formula; space group; case; functional; result
Ba2CuO3; Immm; -; PBEsol+DMFT; "largest lasting moment of a d shell in the paramagnet 0.054 μB; largest instantaneous moment of a d shell 0.688 μB"
Ta2WVS8; P3m1; neutral Ta vacancy (site 2 of 2), 36-atom cell; PBEsol+DMFT; "largest lasting moment of a d shell in the paramagnet 0.594 μB; largest instantaneous moment of a d shell 1.847 μB"
MoGe; P213; -; PBEsol+DMFT; "largest lasting moment of a d shell in the paramagnet 0.158 μB; largest instantaneous moment of a d shell 1.772 μB; mass enhancement of the quasiparticles 1.145"
NaNiO2; P21/c; -; PBEsol+DMFT; "largest lasting moment of a d shell in the paramagnet 0.994 μB; largest instantaneous moment of a d shell 1.356 μB"
V4Nb2MoWTe16; Amm2; -; PBEsol+DMFT; "largest lasting moment of a d shell in the paramagnet 0.913 μB; largest instantaneous moment of a d shell 2.072 μB; mass enhancement of the quasiparticles 1.770"
VNi7; Fm-3m; substitutional W impurity at the vanadium site, 1 in 4; PBEsol+DMFT; "largest lasting moment of a d shell in the paramagnet 0.367 μB; largest instantaneous moment of a d shell 1.942 μB"
HfW2RuO8; Cmm2; substitutional N impurity at the O site (site 1 of 4), 1 in 16; PBEsol+DMFT; "largest lasting moment of a d shell in the paramagnet 0.040 μB; largest instantaneous moment of a d shell 1.313 μB"
2H delafossite copper(I) aluminate; -; substitutional Ti impurity at the Al site, 1 in 18; PBEsol+DMFT; "largest lasting moment of a d shell in the paramagnet 0.954 μB; largest instantaneous moment of a d shell 1.338 μB"
RuIrO4; Cmmm; -; PBEsol+DMFT; "largest lasting moment of a d shell in the paramagnet 0.369 μB; largest instantaneous moment of a d shell 1.507 μB"
FeCo5Ga4; P4/mmm; -; PBEsol+DMFT; "largest lasting moment of a d shell in the paramagnet 2.516 μB; largest instantaneous moment of a d shell 2.740 μB"
TiTa3Mn8; P3m1; Zr substituting for Ta (next to 12 Mn, 3 Ta and 1 Ti), 1 in 9; PBEsol+DMFT; "largest lasting moment of a d shell in the paramagnet 0.657 μB; largest instantaneous moment of a d shell 2.104 μB"
CsCl-type MnPd; -; -; PBEsol+DMFT; "largest lasting moment of a d shell in the paramagnet 3.972 μB; largest instantaneous moment of a d shell 4.049 μB"
Fe3Co2Pt; P-3m1; -; PBEsol+DMFT; "largest lasting moment of a d shell in the paramagnet 2.471 μB; largest instantaneous moment of a d shell 2.723 μB"
NbFeIrAl; F-43m; (110) surface, 8.6 Å film; PBEsol+DMFT; "largest lasting moment of a d shell in the paramagnet 1.595 μB; largest instantaneous moment of a d shell 2.265 μB; mass enhancement of the quasiparticles 2.491"
CrP2; C2/m; (100) surface, 7.1 Å film; PBEsol+DMFT; "largest lasting moment of a d shell in the paramagnet 0.408 μB; largest instantaneous moment of a d shell 1.956 μB; mass enhancement of the quasiparticles 1.343"
Co3Cu; P4/mmm; -; PBEsol+DMFT; "largest lasting moment of a d shell in the paramagnet 0.809 μB; largest instantaneous moment of a d shell 1.609 μB"
Ti8CO4; P-4m2; substitutional H impurity at the O site (site 2 of 3), 1 in 8; PBEsol+DMFT; "largest lasting moment of a d shell in the paramagnet 0.142 μB; largest instantaneous moment of a d shell 1.625 μB"
Cu2Sb-type manganese aluminum germanide; P4/nmm; substitutional Cr impurity at the Mn site, 1 in 8; PBEsol+DMFT; "largest lasting moment of a d shell in the paramagnet 2.182 μB; largest instantaneous moment of a d shell 2.716 μB"
triiron silicide (Fe3Si); P63/mmc; (0001)-oriented surface, 6.1 Å film; PBEsol+DMFT; "largest lasting moment of a d shell in the paramagnet 1.445 μB; largest instantaneous moment of a d shell 2.179 μB; mass enhancement of the quasiparticles 3.113"
MoCo2; -; (001)-oriented slab, about 8 Å thick ({0001} on the underlying hexagonal axes); PBEsol+DMFT; "largest lasting moment of a d shell in the paramagnet 0.433 μB; largest instantaneous moment of a d shell 1.819 μB; mass enhancement of the quasiparticles 1.607"
Hf2AlGe4; P-4m2; substitutional Mn impurity at the Hf site, 1 in 8; PBEsol+DMFT; "largest lasting moment of a d shell in the paramagnet 2.762 μB; largest instantaneous moment of a d shell 3.147 μB"
silver aluminum oxide (AgAlO2); P63/mmc; substitutional Ru impurity at the Ag site, 1 in 8; PBEsol+DMFT; "largest lasting moment of a d shell in the paramagnet 2.942 μB; largest instantaneous moment of a d shell 3.083 μB"
D022 VPt3; -; -; PBEsol+DMFT; "largest lasting moment of a d shell in the paramagnet 0.643 μB; largest instantaneous moment of a d shell 1.969 μB"
FeNbGe2; P4/nmm; substitutional vanadium impurity at the Nb site, 1 in 8; PBEsol+DMFT; "largest lasting moment of a d shell in the paramagnet 1.937 μB; largest instantaneous moment of a d shell 2.396 μB"
Ti2CrCoPt2Al2; P-4m2; -; PBEsol+DMFT; "largest lasting moment of a d shell in the paramagnet 0.740 μB; largest instantaneous moment of a d shell 1.871 μB"
CrMn2C; Cmcm; -; PBEsol+DMFT; "largest lasting moment of a d shell in the paramagnet 0.362 μB; largest instantaneous moment of a d shell 1.972 μB; mass enhancement of the quasiparticles 1.411"
HfCoNi4; F-43m; neutral Co monovacancy, 24-atom cell; PBEsol+DMFT; "largest lasting moment of a d shell in the paramagnet 1.551 μB; largest instantaneous moment of a d shell 1.821 μB"
TiNbO4; Pmma; -; PBEsol+DMFT; "largest lasting moment of a d shell in the paramagnet 0.488 μB; largest instantaneous moment of a d shell 1.499 μB; mass enhancement of the quasiparticles 1.663"
(001) CaMn4Ge6 surface; I-42m; 13.1 Å film; PBEsol+DMFT; "largest lasting moment of a d shell in the paramagnet 2.221 μB; largest instantaneous moment of a d shell 2.778 μB"
stannite-type CZGS; -; substitutional Nb impurity at the Ge site, 1 in 5; PBEsol+DMFT; "largest lasting moment of a d shell in the paramagnet 0.932 μB; largest instantaneous moment of a d shell 1.764 μB"
BiInNi2O6; R3; -; PBEsol+DMFT; "largest lasting moment of a d shell in the paramagnet 1.193 μB; largest instantaneous moment of a d shell 1.561 μB"
Cr2Ti3Hf2N7; R3m; C substituting for N (site 2 of 7), 4.76% C; PBEsol+DMFT; "largest lasting moment of a d shell in the paramagnet 2.142 μB; largest instantaneous moment of a d shell 2.578 μB"